Within PBEsol, pyrochlore Pt2Lu2O7 (-1.2% (111) biaxial strain) is found to have a hole mass (harmonic mean over directions) of 1.334 m_e, a median energy of the optical transitions of 5.521 eV, an energy relative to the unstrained cell of 4.380 meV/atom and a mean in-plane stress, positive in tension of -4.853 GPa.